DFT results

| Formula | Case | Functional | Remark | E_pen through the adlayer (relative to the gas phase) [eV] |
|---|---|---|---|---|
| H2 adsorbed on Ru(0001) precovered with 2.5 chd per nm² | 1.59 nm² cell, chd: 1,3-cyclohexadiene | r²SCAN+rVV10//rev-vdW-DF2 | a rough estimate, and no saddle | 0.09 |